Computed values

r2SCAN meta-GGA predicts that cubic Al<sub>5</sub>AgS<sub>8</sub> (F-43m) has a formation energy from the elements of -1.12 eV per atom.
r2SCAN meta-GGA gives tetragonal AlPd<sub>5</sub>Se<sub>2</sub> (I4/mmm) a formation energy from the elements of -0.50 eV per atom.